Crystal, Symmetry, Case, Method, Result
RhBe, Pm-3m, -, DFT-PBE, K0 212 GPa
Li8Ag3O8, Pmm2, -, DFT-PBE, net magnetic moment μ 0.0 μ_B/atom
HoO(OH) (holmium oxyhydroxide), "Pmn2_1, #31", -, r²SCAN+rVV10, enthalpy of formation -2.9 eV/atom
La-Ce-Ir compound LaCeIr4, "F-43m, #216", -, DFT (r2SCAN), K0 187 GPa
Na5Li6Mg2, P6/mmm, -, DFT (r2SCAN), crystal density 0.95 g cm⁻³; decomposition energy ΔEd (compound minus competing phases) 63 meV atom⁻¹; E_coh 1.36 eV/atom; DOS(EF) 0.41 per eV per atom
Pb2SiO6Te, "Pmc2_1, #26", -, DFT (r2SCAN), net magnetic moment μ 0.0 μ_B/atom
Rh-Pt-Bi compound RhPtBi4, "C2/m, #12", no spin, DFT (r2SCAN), crystal density 12.10 g cm⁻³; E_coh 3.56 eV/atom; DOS(EF) 0.522 per eV per atom
MnCl2 (manganese dichloride), "P4_2/mnm, #136", -, r²SCAN+U+rVV10, maximum local magnetic moment 4.47 Bohr magnetons; magnetization 0.00 T; energy gain of the FM state over the most stable alternative spin configuration -34 meV per magnetic atom
Ni3MnCl8, R-3m, -, r²SCAN+U, crystal density 3.25 g cm⁻³; decomposition energy ΔEd (compound minus competing phases) 9 meV atom⁻¹
vanadium cobalt boride (V3CoB2), "Amm2, #38", -, DFT (r2SCAN), crystal density 6.42 g cm⁻³; decomposition energy ΔEd (compound minus competing phases) 73 meV atom⁻¹; E_coh 5.78 eV/atom; DOS(EF) 0.55 per eV per atom
Au2Ca6N3Cl, "P-3m1, #164", -, hybrid DFT (HSE06), theoretical direct band gap 1.46 eV
lithium rhodium oxide (Li3RhO3), "Cm, #8", -, hybrid DFT (HSE06), theoretical direct band gap 3.44 eV